Calculated properties

a regular Si-Si bond with added F near the interface of SiO2 on Si0.75Ge0.25(001) strained to Si, 1.5 Å into the Si0.75Ge0.25 from interface 1 | DFT (r2SCAN) (remark: one site in one model; the passivant doesn't stay bonded at the defect; the defect moves or rebonds away from this site; its depth differs with its charge; not checked against measurements) | energy gained by binding F, relative to interstitial F 8.4 Å into Si0.75Ge0.25, for EF at the Si0.75Ge0.25 valence-band edge 1.59 eV | F binding energy, interstitial reference 8.4 Å into the Si0.75Ge0.25 (positive = bound), EF at the Si0.75Ge0.25 midgap 1.87 eV | binding energy (positive if bound) relative to interstitial F 8.4 Å into the Si0.75Ge0.25, Fermi level at the CBM of Si0.75Ge0.25 1.82 eV